monoclinic C₁₆H₂₈CuN₂O₂ (C2/c) by r2SCAN (remark: doubtful: it includes the strain energy of another functional's geometry) → formation energy -0.2 eV/atom
trigonal LaBiAl₂O₆ (P3̄m1) by MS0 (remark: doubtful: it includes the strain energy of another functional's geometry) → formation energy -2.6 eV/atom
orthorhombic TaRu₂Co (Pmm2) by LDA (remark: doubtful: it includes the strain energy of another functional's geometry) → formation energy -0.2 eV/atom
orthorhombic Ta₂Ag (Fmmm) by r2SCAN → formation energy 0.1 eV/atom
rhombohedral Ca₂PtNi₃ (R3̄m) by HSE06 → formation energy -0.4 eV/atom
tetragonal LaAg₆Si₂ (P4/mmm) by SCAN+rVV10 → formation energy -0.2 eV/atom
Mg2Pb3SSe4 (R3m) by HSE06 → formation energy -0.8 eV/atom
orthorhombic Hf₂Br₅Cl (Amm2) by r²SCAN+D3(BJ) → formation energy -1.8 eV/atom